DFT results

tetragonal FeMn4 [I4/m], under 8 GPa pressure
functional: HSE06 hybrid DFT
remark: doubtful: the run may have ended in a false, metastable or unconverged electronic or spin state
density of states within about 0.4 eV of the Fermi level: 0.545 states/eV per atom
largest spin moment on one atom: 4.224 μB

L10 PtPd [P4/mmm]
functional: PBEsol+SOC
density of states within about 0.4 eV of the Fermi level: 1.182 states/eV per atom

monoclinic PtNiTe4 [P2/m]
functional: r²SCAN+D3(BJ)
density of states within about 0.4 eV of the Fermi level: 0.455 states/eV per atom

Zr2CN [P4mm]
functional: SCAN
density of states within about 0.4 eV of the Fermi level: 0.242 states/eV per atom

tetragonal ScCoAl2 [P4/mmm]
functional: DFT (PBEsol)
density of states within about 0.4 eV of the Fermi level: 0.737 states/eV per atom
highest zone-centre vibration of the computed cell: 440.8 cm⁻¹

tetragonal HfTi4NbN6 [P4/mmm]
functional: r2SCAN meta-GGA
density of states within about 0.4 eV of the Fermi level: 0.419 states/eV per atom

hexagonal Mg2NiAl3 [P63/mmc]
functional: r²SCAN+rVV10
density of states within about 0.4 eV of the Fermi level: 0.299 states/eV per atom

monoclinic ordered Ta0.25Nb0.75As0.25P0.75 [Cm]
functional: DFT (PBEsol)
density of states within about 0.4 eV of the Fermi level: 0.239 states/eV per atom
shear modulus (Hill average): 113.4 GPa
Young's modulus (Hill average): 286.1 GPa
highest zone-centre vibration of the computed cell: 404.2 cm⁻¹
energy of mixing from Nb4AsP3 and Ta4AsP3 in the Cm structure: -0.127 meV/atom
Poisson's ratio (Hill average): 0.261

monoclinic CaYAu2Li2 [Cm]
functional: r2SCAN meta-GGA
density of states within about 0.4 eV of the Fermi level: 0.567 states/eV per atom
highest zone-centre vibration of the computed cell: 389.2 cm⁻¹
energy of mixing from CaAuLi and YAuLi in the Imm2 structure: -7.806 meV/atom

trigonal Nb6CN5 [P-31m]
functional: HSE06 hybrid DFT
density of states within about 0.4 eV of the Fermi level: 0.235 states/eV per atom

TaAs2 [P-1]
functional: SCAN
density of states within about 0.4 eV of the Fermi level: 0.107 states/eV per atom

tetragonal PbGeTe4 [I422]
functional: optB86b-vdW
density of states within about 0.4 eV of the Fermi level: 0.248 states/eV per atom